Simulation summary

Crystal	Space group	System	Method	Result
potassium sodium cadmium hydride KNa2CdH5	Immm, no. 71	-	TASK	hole mass (harmonic mean over directions) 0.604 m_e
aluminum tungsten oxide Al2WO6	P-31m, no. 162	-2.4% biaxial strain in the (0001) plane	DFT-PBEsol	energy relative to the unstrained cell 16.54 meV/atom; mean in-plane stress, positive in tension -12.16 GPa
strontium telluride (SrTe)	P6_3/mmc, no. 194	-	r²SCAN+D3(BJ)	volume 37.4 Å³/atom
intermetallic La2Au3Ga	Pmm2, no. 25	-	DFT-PBEsol	volume 22.9 Å³/atom